Computed values

| crystal | space group | system | functional | remark | result |
|---|---|---|---|---|---|
| gas-phase conversion of Ga(C2H5)3 to Ga(C2H5)2(SiH3) via silylation by SiH4 with release of C2H6 | - | - | transition-state theory with Eckart tunneling on ωB97M-V//ωB97X-D3(BJ) | not checked against measurements | decadic logarithm of the fraction of reactive collisions in the infinite-pressure limit at 100 °C -22.7; decadic logarithm of the fraction of reactive collisions in the infinite-pressure limit at 200 °C -18.9; decadic logarithm of the fraction of reactive collisions in the infinite-pressure limit at 300 °C -16.2; decadic logarithm of the fraction of reactive collisions in the infinite-pressure limit at 400 °C -14.4 |
| glassy InGaZnO4 | - | O atom (of a hydroxyl; neighbours Zn at 2.00 Å (which has 4 O), Zn at 2.03 Å (4 O), Zn at 2.04 Å (4 O); H at 0.978 Å; 0.98 Å from the defect) at interstitial H (charge +1; as a hydroxyl; nearest metals Zn at 2.3 Å, Zn at 2.6 Å, Zn at 2.6 Å, Zn at 2.7 Å and Ga at 2.8 Å) | LAK on r2SCAN geometries | such values missed their lab check; a learned potential made the glass | ¹⁷O C_Q -5.23 MHz; EFG asymmetry parameter η 0.29 |
| hydroxylated α-Al2O3(0001), with 15.3 bridging OH per nm² | - | band of the O-H stretch of weakly hydrogen-bonded OH bonded to two Al (the lower in wavenumber of 2 such; one mode per cell) at the reacting site after the step O-H* + MoOCl4 → O-MoOCl3* + HCl, 1.4 nm² cell | r2SCAN+rVV10 | not checked against measurements; the product may have lower forms | IR intensity per cell from the dynamic dipole normal to the surface 78 km/mol |
| 4H-silicon carbide | P63mc | C interstitial (C(i)), 4H polytype, charge -1, spin 1/2, about Cs symmetry, nucleus: C with 4 Si at 1.86 to 1.89 Å, 2.79 Å from the atom with the most spin, mean of 2 alike | r2SCAN on HSE06 geometries | - | site spin magnetisation (Voronoi-cell integration) 0.024 electrons |
| c-boron nitride | - | C–vacancy complex (CN–VB), charge -2, atom: B with 1 C at 1.55 Å and 3 N at 1.55 to 1.61 Å, 1.6 Å from the defect | r2SCAN ΔSCF | such values missed their lab check, which had only other elements | ΔBE(B 1s) vs. defect-free bulk -2.07 eV; B 1s initial-state CLS vs. defect-free bulk -1.93 eV; ΔEB(B 1s) due to final-state effects (vs. the pristine host) -0.14 eV |
| gaseous Ga(AsH3)⁺ | - | singlet, cation of: (arsine)gallium | ωB97X-D3(BJ) | - | Hirshfeld charge q(Ga) 0.65 e; Hirshfeld charge on the arsine ligand 0.35 e |
| amorphous In-Ga oxide (In:Ga = 1:2) | - | O atom (bonded to 3 In and 1 Ga at 2.00 to 2.23 Å), defect-free, quenched sample 2 | HSE06 on r2SCAN geometries | such values missed their lab check; a learned potential made the glass | ¹⁷O C_Q 1.69 MHz |
| organosilicate glass (SiCOH) with 25% of the bridging O atoms replaced by CH2 (Si32C16O48H32 supercell) | - | one NO molecule, at one cell's lowest site, centred 2.93 Å from the nearest atom of the undisturbed glass, closest contact N to O 2.76 Å | PBE0-D3(BJ) on r2SCAN+rVV10 geometries | not checked against measurements; the glass is a bond-switching model; the search can miss sites where the gas takes an electron or reacts | ΔE_sol (free gas → dissolved state, negative if exothermic) -0.28 eV |
| rearranged form of amorphous SiO2 with F | - | one impact of a neutral 35 eV Ar atom, incident along the normal, aimed at a point 0.1 Å from the middle of the widest gap between the top atoms, on a line that passes 1.84 Å from F 0.5 Å below the top and 1.56 Å from O 1.2 Å below the top, slab at 0 K, depths below the host's highest atom, negative above it | r2SCAN molecular dynamics | one trajectory, not a mean; a learned potential made the glass | projectile depth at 1 fs -2.16 angstrom; projectile depth at 6 fs -1.51 angstrom; projectile depth at 11 fs -0.87 angstrom; projectile depth at 16.1 fs -0.22 angstrom; projectile depth at 21.6 fs 0.42 angstrom; projectile depth at 27.3 fs 1.05 angstrom |
| CHCHCHCHCH(ads) → CHCHCCHCH(ads) + H(ads) on the Mo(110) surface | - | - | harmonic transition-state theory on r2SCAN+rVV10//rev-vdW-DF2 | the same calculation in rev-vdW-DF2 missed its lab check on barriers | log10(kf/s⁻¹) at 200 °C 10.7; log10(kf/s⁻¹) at 300 °C 11.2; log10(kf/s⁻¹) at 400 °C 11.6; log10(k_rev/s⁻¹) at 300 °C, per site at unit coverages 5.0 |
| Al0.75Sc0.25N (wurtzite), Mg content 2.08% and Hf content 2.08% of cation sites | - | stress-free, one quasi-random Al34Sc12HfMgN48 cell | LDA | - | basal-plane static dielectric constant at fixed strain 9.53; static dielectric constant parallel to c at constant strain, ε∥^S 12.88 |
| gaseous H3PO4 | - | name: phosphoric acid | CCSD(T)//ωB97X-D3(BJ) | not checked against measurements; the ion is at best metastable | electron affinity (adiabatic) 0.05 eV; negative-ion vertical detachment energy 0.56 eV |